SevenNet-l3i5 (machine-learned potential) gives Ta2CrRu (Fm-3m, #225) a volume of 15.5 Å^3/atom.
r²SCAN gives LiIn3P2Te2 (P-4m2, #115) a volume of 29.1 Å^3/atom.